First-principles data

CCHC on CO-precovered Ru(0001) (3.9 CO/nm²), A = 1.02 nm²
functional: rev-vdW-DF2
net Bader charge on the adsorbate: -0.88 e
work function change on adsorption: -0.04 eV
highest harmonic wavenumber of the adsorbate: 3038 cm-1

acetylacetone (enol) adsorbed on Mo(110), with half a layer of O in threefold hollows (2×1), not dissociated, surface concentration 0.89E14 cm-2
functional: r²SCAN+rVV10
remark: at best metastable, as a reacted form is lower in r2SCAN+rVV10
net Bader charge on the adsorbate: 0.04 e
work function change on adsorption: -1.41 eV